First-principles data

Q: What does r²SCAN give for the (11-20) surface of BaMgC2O6 (R-3m) (5.0 Å film)?
A: The EA is 2.12 eV.

Task: estimate the GGA-PBEsol result for a germanium atom occupying an arsenic lattice site (site 1 of 2) in trigonal Ga₃As₂Sb (P3m1) (site fraction 1/8).
Answer: unit-cell parameter a 4.110 Å, c-axis lattice parameter 10.16 Å, doped-site bond distance d_avg, averaged over the 4 nearest neighbours 2.434 Å and atomic volume change ΔΩ/Ω_0 -0.440 %

Task: estimate the MACE-MPA-0 (machine-learned potential) result for γ′-AlNi₃.
Answer: elastic Debye temperature θ_D 470.4 K
In experiments on AlNi3 (Pm-3m), the Debye temperature is 467 K (Cu3Au type, calorimetric, from fit at 10 to 15 K).

Task: estimate the optB88-vdW result for a (100)-oriented surface of α-ZrSi (film 10.4 angstroms in thickness).
Answer: work function φ 3.06 eV